Simulation summary

Within r2SCAN meta-GGA, a two-dimensional crystal of Sn2GeTe3Se3 (remark: doubtful: it includes the strain energy of another functional's geometry) is found to have an alloy formation energy referenced to the corresponding Sn2GeSe6 and Sn2GeTe6 sheets of 33.79 meV per atom.